compound, space group, method, remark, energy of mixing from Ba3Sc4O9 and Sr3Sc4O9 in the R-3m structure [meV/atom]
rhombohedral Sc4Sr2BaO9, R-3m, SevenNet-0 (machine-learned potential), doubtful: the cell and its end members may not have kept one structure, -8.997